We ran r2SCAN meta-GGA on the (100) surface of ZrO2 (Pca21) (5.3 Å film) and found that its average nearest-neighbour interatomic distance is 2.012 angstrom, its film thickness (nucleus to nucleus) is 4.517 angstrom and its separation of the closest pair of atoms is 2.008 angstrom.
When Ge₂SiCN₄O₂ (P1, #1) is calculated with SevenNet-l3i5 (machine-learned potential), the formation enthalpy is -0.61 eV atom⁻¹.
We ran DFT (PBEsol) on MgY2GeSb (Pmc21) and found that its mean nearest-neighbour (NN) separation for antimony is 2.794 angstrom.
When a (101̄0)-oriented surface of MgLi₅ (P6̄2m, #189) (18.3 Å thick) is calculated with SevenNet-0 (machine-learned potential), the γ_surf is 0.37 J m⁻².